Computed values

MgNi2O4 in I41/amd
functional: r²SCAN+U
mean phonon frequency: 402 cm-1
Debye temperature of the mean phonon frequency: 770 K
widest phonon gap: 0 cm-1
zero point energy: 74.7 meV/atom
isochoric specific heat at 298 K: 0.617 J/(g K)

Co2MnGe in Fm-3m, at 300 K
functional: r²SCAN
remark: metallic, and in good metals electrons carry most of the heat; the lattice part leaves out scattering by electrons, so may be too high
electronic thermal conductivity by Wiedemann Franz at 300 K (PBEsol): 67 W/(m K)
lattice thermal conductivity: 32 W/(m K)
isotopically pure lattice thermal conductivity: 35 W/(m K)
lattice thermal conductivity in 100 nm grains: 23 W/(m K)
lattice thermal diffusivity: 9.7 mm²/s
isochoric heat capacity: 3.28 MJ/(m³ K)
heat capacity weighted anharmonic linewidth percent of frequency: 0.38